First-principles data

Ga3AlSb4 in P-43m, Si on Al's site, in the growth that favours it most by r²SCAN+rVV10 with HSE06 band edges → midgap formation energy 0.71 eV
BaAg2GeSe4 in I222, Al dopant on a Ge site (Al_Ge), under the most favorable growth conditions for the defect by r²SCAN+rVV10 with HSE06 band edges (remark: Its formation energy is below zero at every Fermi level, so either the crystal takes up this defect in bulk, or a competing phase that would limit it isn't listed) → midgap formation energy -0.64 eV
Tl3BSe3 in P21/m, native Se interstitial (Se_i), under the most favorable growth conditions for the defect by r²SCAN+rVV10 with HSE06 band edges → midgap formation energy 0.67 eV
Ta2O3(TeO3)2 in P21/c, interstitial H, in the growth that favours it most by r²SCAN with HSE06 band edges (remark: further charges may be stable) → midgap formation energy 0.04 eV
NaCl-type strontium monotelluride, Li interstitial (Li_i), under the most favorable growth conditions for the defect by r²SCAN+rVV10 with HSE06 band edges → midgap formation energy -0.36 eV
Sr3AlAs3 in Cmce, native Sr interstitial (Sr_i), under the most favorable growth conditions for the defect by r²SCAN+rVV10 with HSE06 band edges (remark: further charges may be stable) → midgap formation energy 2.63 eV
YAlF6 in Fm-3m, Zr dopant on an Y site (Zr_Y), under the most favorable growth conditions for the defect by r²SCAN with HSE06 band edges → midgap formation energy -1.68 eV
Mg2HfO4 in C2/m, missing O atom (v_O), 4i site, fractional coordinates 0.16, 0, 0.32, growth regime where this defect forms most readily by r²SCAN with HSE06 band edges (remark: further charges may be stable) → midgap formation energy -0.30 eV
AgCuCdSnSe4 in I-4, missing Cu atom (v_Cu), under the most favorable growth conditions for the defect by r²SCAN+rVV10 with HSE06 band edges → midgap formation energy 0.37 eV
Ag2SnTe2Se in Cmc21, F dopant on a Te site (F_Te), under the most favorable growth conditions for the defect by r²SCAN+rVV10 with HSE06 band edges (remark: further charges may be stable) → midgap formation energy 1.24 eV
strontianite (SrCO3) in Pnma, F on O's site, site 4c at 0.1 0.25 0.59, in the growth that favours it most by r²SCAN with HSE06 band edges (remark: further charges may be stable) → midgap formation energy 2.29 eV
InAlAs2 in R3m, missing Al atom (v_Al), under the most favorable growth conditions for the defect by r²SCAN+rVV10 with HSE06 band edges (remark: further charges may be stable) → midgap formation energy 2.46 eV
HgBeSe2 in I-42d, missing Hg atom (v_Hg), under the most favorable growth conditions for the defect by r²SCAN with HSE06 band edges → midgap formation energy 0.85 eV
In8As7P in F-43m, As antisite on the P site (As_P), under the most favorable growth conditions for the defect by r²SCAN+rVV10 with HSE06 band edges → midgap formation energy -0.05 eV
C4H4BrN2NaO3 in C2/c, missing N atom (v_N), at (0.25, 0.49, 0.99), Wyckoff 8f, μ_i from equilibrium with the crystal's decomposition phases by r²SCAN+rVV10 with HSE06 band edges → midgap formation energy 2.39 eV
Cu3VTe3S in R3m, N dopant on a S site (N_S), under the most favorable growth conditions for the defect by r²SCAN with HSE06 band edges → midgap formation energy 1.66 eV
(pentafluorophenyl)silver(I) (AgC6F5) in Cmcm, missing F atom (v_F), 8g site at (0.24, 0.16, 0.25), under growth conditions most favorable to the defect by r²SCAN+rVV10 with HSE06 band edges (remark: further charges may be stable) → midgap formation energy 1.89 eV
GST-124 (GeSb2Te4) in R3m, Ga dopant on a Ge site (Ga_Ge), under the most favorable growth conditions for the defect by r²SCAN+rVV10 with HSE06 band edges → midgap formation energy 0.32 eV
α-phosphorus(V) nitride in C2/c, S dopant on a N site (S_N), 4a site (0, 0, 0), in equilibrium with the host's decomposition products by r²SCAN with HSE06 band edges → midgap formation energy 2.31 eV
Ba3S4I2 in C2/c, Se dopant on an I site (Se_I), in equilibrium with the host's decomposition products by r²SCAN+rVV10 with HSE06 band edges → midgap formation energy 0.14 eV
FeSbSe in P21/c, missing Sb atom (v_Sb), under the most favorable growth conditions for the defect by r²SCAN with HSE06 band edges (remark: further charges may be stable) → midgap formation energy 1.65 eV
Mg3ZnO4 in P4/mmm, native Zn interstitial (Zn_i), under the most favorable growth conditions for the defect by r²SCAN with HSE06 band edges (remark: further charges may be stable) → midgap formation energy 5.41 eV
WO3 in P21/c, interstitial Fe, in the growth that favours it most by r²SCAN with HSE06 band edges (remark: further charges may be stable) → midgap formation energy -2.50 eV
chalcopyrite copper thiogallate, Mg dopant on a Ga site (Mg_Ga), under the most favorable growth conditions for the defect by r²SCAN with HSE06 band edges → midgap formation energy -0.01 eV